formula  system  method  remark  result
HF-mediated Si–Ge bond scission in the SiGe model cluster SiH2(GeH3)-GeH3 in water  4 further explicit waters, etchant at 1 mol/L, associative path  ωB97M-V/C-PCM//B3LYP-D4  this method missed its lab check; a structure keeps a stray imaginary mode  relative free energy of the bond-cleaved second intermediate bearing a new group on its center (25 °C, sum of isolated reactants set to zero) 106.1 kJ/mol
Zn–O bond scission in Zn(OH)(H2O)2–OZn(OH)(H2O)2 by the H2PO4⁻ ion in water (cluster model of In-, Ga-, Zn- or Sn-based oxides like IGZO or ITO)  3 further explicit waters, etchant at 1 mol/L, a path on which the metal first binds the new group  PBE0-D3(BJ)/SMD//B3LYP-D4  this method missed its lab check; includes the metal's uptake of water; the metal may hold too few waters; forms with a further bridge, which can be much lower, were left out  second-intermediate free energy referenced to the free reactants (bond not yet broken, entering group other than water bonded to the metal, 25 °C) -27.5 kJ/mol; Gibbs free energy change from the isolated reactants to transition state 3 (zinc–oxygen bond scission) at 25 °C -24.3 kJ/mol; relative free energy of the product complex (PC) at 25 °C, with the sum of the isolated reactants set to zero -35.4 kJ/mol